r2SCAN gives NbZnAl in Imma an interband part of Im ε(ω) at a photon energy of 3 eV of 20 and an interband part of Im ε(ω) at a photon energy of 5 eV of 10.
r2SCAN predicts that LaMoMnSi<sub>2</sub> in I-4m2 has an interband part of Im ε(ω) at a photon energy of 0.5 eV of 46, an interband part of Im ε(ω) at a photon energy of 0.75 eV of 27, an interband part of Im ε(ω) at a photon energy of 1 eV of 34, an interband part of Im ε(ω) at a photon energy of 1.25 eV of 26, an interband part of Im ε(ω) at a photon energy of 1.5 eV of 21 and an interband part of Im ε(ω) at a photon energy of 2 eV of 20.
r2SCAN gives LiYCuIn in F-43m an interband part of Im ε(ω) at a photon energy of 0.5 eV of 0.41, an interband part of Im ε(ω) at a photon energy of 0.75 eV of 20, an interband part of Im ε(ω) at a photon energy of 1 eV of 34, an interband part of Im ε(ω) at a photon energy of 1.25 eV of 27, an interband part of Im ε(ω) at a photon energy of 1.5 eV of 21 and an interband part of Im ε(ω) at a photon energy of 2 eV of 15.
r2SCAN gives LaY<sub>2</sub>GaC in P4/mmm an interband part of Im ε(ω) at a photon energy of 3 eV of 9.9 and an interband part of Im ε(ω) at a photon energy of 5 eV of 7.8.
r2SCAN predicts that Ca<sub>2</sub>ZnGa<sub>3</sub> in Fmmm has an interband part of Im ε(ω) at a photon energy of 0.5 eV of 59, an interband part of Im ε(ω) at a photon energy of 0.75 eV of 29, an interband part of Im ε(ω) at a photon energy of 1 eV of 12, an interband part of Im ε(ω) at a photon energy of 1.25 eV of 9.5, an interband part of Im ε(ω) at a photon energy of 1.5 eV of 18 and an interband part of Im ε(ω) at a photon energy of 2 eV of 28.
r2SCAN+rVV10 predicts that ZnInSb in Pnma has an interband part of Im ε(ω) at a photon energy of 3 eV of 19 and an interband part of Im ε(ω) at a photon energy of 5 eV of 3.8.
r2SCAN gives PdHg in P2<sub>1</sub>3 an interband part of Im ε(ω) at a photon energy of 3 eV of 8.9 and an interband part of Im ε(ω) at a photon energy of 5 eV of 5.6.
r2SCAN+rVV10 gives Ca<sub>9</sub>Bi<sub>3</sub>N<sub>2</sub> in P-3m1 an interband part of Im ε(ω) at a photon energy of 3 eV of 11 and an interband part of Im ε(ω) at a photon energy of 5 eV of 8.0.